compound	symmetry	system	theory	hole conductivity effective mass (directional harmonic mean) [mₑ]	strain energy Es [meV per atom]	shear stress σs [GPa]
ScInGa2O6 (scandium indium gallium oxide)	P-3m1, #164	[0001], [1-100] shear strain component = +3%	DFT-PBE	2.005	3.096	2.818